Crystal & Space group & Method & Result \\
\hline
TiCrB$_4$ & Immm & r2SCAN & J$_s$ 0.44 T; P(E$_F$) 12 % \\
Na$_4$Al$_3$Cr(P$_2$O$_7$)$_4$ & P1 & r2SCAN+U & J$_s$ 0.072 T \\
Cs$_3$CeY$_2$Se$_6$ & C2/m & r2SCAN+rVV10 & J$_s$ 0.029 T \\
Ni$_9$CuSi$_2$ & P4/mmm & r2SCAN & J$_s$ 0.27 T; P(E$_F$) -63 % \\
Li$_3$Mn$_3$RhS$_8$ & R$\bar{3}$m & r2SCAN & J$_s$ 0.16 T; P(E$_F$) 38 % \\
CoRhPt6 & P4/mmm & r2SCAN & J$_s$ 0.55 T; P(E$_F$) -28 % \\
Ca$_5$InAl$_2$ & I4/mcm & r2SCAN & J$_s$ 0.008 T; P(E$_F$) 12 % \\
FePt$_{12}$In$_3$ & P4/mmm & r2SCAN & J$_s$ 0.24 T; P(E$_F$) 0.0 % \\